Simulation summary

At the r²SCAN level, GaCdAgTe3 (Cm, no. 8) shows an incompressibility of 43 GPa.